{"formula": "V2GaN", "sg": "P63/mmc", "case": "temperature: 300", "xc": "Boltzmann equation in PBEsol", "mean relative phonon linewidth at 300 K (BTE, PBEsol) [%]": 0.70, "relative contribution of phonon coherences to the lattice thermal conductivity at 300 K (BTE, PBEsol) [%]": 1.00}